{"compound": "TaMoCN", "space_group": "R3m", "method": "PBEsol+SOC", "density of states within about 0.2 eV of the Fermi energy [states/eV per atom]": 0.362, "mean Fermi velocity ⟨v_F⟩ [10⁵ m/s]": 5.497}
{"compound": "MoTi₂C", "space_group": "#12", "system": "on the lattice of Ti2NbC", "method": "PBEsol", "remark": "without LO-TO splitting", "ω_max(Γ) [cm⁻¹]": 634}